First-principles data

With RPBE//r2SCAN+rVV10, we obtain for the etch reaction Cu(s) + 2 HCl(g) + PMe3(g) → CuCl2(PMe3)(g) + H2(g) of bulk Cu crystal (Fm-3m) (remark: only r2SCAN+rVV10 has a lab check's verdict) an overall reaction energy per atom removed of -0.36 eV.
With RPBE//r2SCAN+rVV10, we obtain for the reaction Hf* + 4 F* + CH3CN(g) → Hf vacancy + HfF4(CH3CN)(g) at a top Hf atom (originally bonded to already come out onto the surface, 6.3 Å from its site, and has 6 F) on fluorinated (-111) surface of monoclinic HfO2 with 18.3 F atoms per nm² (reconstructed surface, 1.31 nm² cell) (remark: not checked against measurements; the surface has many rebuilt forms, and lower ones may exist; the surface is metastable, as it has a lower form) an overall reaction energy per atom removed of 0.54 eV.
Calculations on the reaction In* + 3 F* + 2 Hacac(g) → In vacancy + InF(acac)2(g) + 2 HF(g) at a top In atom (originally bonded to 3 O and 3 F) on fluorinated bixbyite In2O3(111), F areal density 3.4 × 10¹⁴ cm⁻² (1.78 nm² supercell) with rev-vdW-DF2//r2SCAN+rVV10 (remark: r2SCAN+rVV10 missed its lab check on which materials etch) yield an overall reaction energy per atom removed of 4.49 eV.
Calculations on the etch reaction ZrF4(s) + H(Me2amd)(g) → ZrF3(Me2amd)(g) + HF(g) (Me2amd = N,N'-dimethylacetamidinate) of crystalline ZrF4 (C2/c) with RPBE//r2SCAN+rVV10 (remark: only r2SCAN+rVV10 has a lab check's verdict) yield an overall reaction energy per atom removed of 0.94 eV.
Calculations on the reaction Sc* + 3 F* + 3 Hacac(g) → Sc vacancy + Sc(acac)3(g) + 3 HF(g) at a top Sc atom (originally bonded to 5 F) on fivefold-coordinated site on ScF3(100) (1.62 nm² supercell) with rev-vdW-DF2//r2SCAN+rVV10 (remark: r2SCAN+rVV10 missed its lab check on which materials etch; the vacancy's form may be peculiar to r2SCAN+rVV10) yield an overall reaction energy per atom removed of 4.07 eV.
Calculations on the reaction Zn* + 2 F* + 2 HBr(g) → Zn vacancy + ZnBr2(g) + 2 HF(g) at a top Zn atom (originally bonded to 4 F and 1 O) on fluorine-passivated wurtzite ZnO(10-10) with 11.9 fluorine atoms per nm² (1.34 nm² supercell) with RPBE//r2SCAN+rVV10 (remark: r2SCAN+rVV10 missed its lab check on which materials etch; the surface is metastable, as it has a lower form) yield an overall reaction energy per atom removed of -0.15 eV.
Calculations on the reaction Al* + 3 F* + 3 SiCl4(g) → Al vacancy + AlCl3(g) + 3 SiFCl3(g) at a top Al atom (originally bonded to 5 F) on α-AlF3 (11-20) (1.39 nm² supercell) with rev-vdW-DF2//r2SCAN+rVV10 (remark: r2SCAN+rVV10 missed its lab check on which materials etch) yield an overall reaction energy per atom removed of 2.80 eV.
With HSE06-D3(BJ)//r2SCAN+rVV10, we obtain for the reaction La* + 3 F* + Al(CH3)3(g) → La vacancy + LaF2(CH3)(g) + AlF(CH3)2(g) at a top La atom (originally bonded to 9 F) on LaF3(0001) slab (1.33 nm² supercell) (remark: r2SCAN+rVV10 missed its lab check on which materials etch) an overall reaction energy per atom removed of 6.58 eV.
Calculations on the reaction Al* + 3 F* + 3 Si(CH3)3(OCH3)(g) → Al vacancy + Al(OCH3)3(g) + 3 SiF(CH3)3(g) at a top Al atom (originally bonded to 3 O and 3 F) on fluorinated α-Al2O3(0001), with 15.3 F per nm² (1.37 nm² cell) with RPBE//r2SCAN+rVV10 (remark: r2SCAN+rVV10 missed its lab check on which materials etch) yield an overall reaction energy per atom removed of 2.27 eV.
With HSE06-D3(BJ)//r2SCAN+rVV10, we obtain for the reaction Hf* + 4 F* + 2 SiBr4(g) → Hf vacancy + HfF2Br2(g) + 2 SiFBr3(g) at a top Hf atom (originally bonded to 6 F) on HfF4(100) slab (1.52 nm² supercell) (remark: r2SCAN+rVV10 missed its lab check on which materials etch) an overall reaction energy per atom removed of 2.64 eV.
With RPBE//r2SCAN+rVV10, we obtain for the etch reaction 1/2 Cu2O(s) + Hacac(g) → Cu(acac)(g) + 0.5 H2O(g) of crystalline Cu2O (Pn-3m) (remark: only r2SCAN+rVV10 has a lab check's verdict) an overall reaction energy per atom removed of 1.25 eV.
Calculations on the reaction In* + 3 F* + 2 HNMe2(g) → In vacancy + InF(NMe2)2(g) + 2 HF(g) at a top In atom (originally bonded to 6 F) on InF3(01-12) slab (1.17 nm² supercell) with rev-vdW-DF2//r2SCAN+rVV10 (remark: r2SCAN+rVV10 missed its lab check on which materials etch) yield an overall reaction energy per atom removed of 5.12 eV.